Computed values

## Ag3Cu3Sn2 (space group Pmm2), -1% biaxial strain in the (001) plane
DFT-PBEsol results
density of states within about 0.2 eV of the Fermi energy: 0.270 states/eV per atom
avg. in-plane stress (+ = tension): -1.151 GPa

## W₂SSe₃ (space group P6̄m2)
GFN1-xTB (tight binding) results
cell volume per atom: 18.3 Å³/atom

## MgCu₄S₅ (space group I4̄)
PET-MAD-S 1.6 (machine-learned potential) results
remark: without LO-TO splitting
highest optical phonon frequency at Γ: 349 cm^-1

## Be₂YN₂Cl (space group P6̄m2), (0001) in-plane biaxial strain of +1.6%, no out-of-plane cell relaxation
GLLB-SC results
electron effective mass m*: 1.20 m_0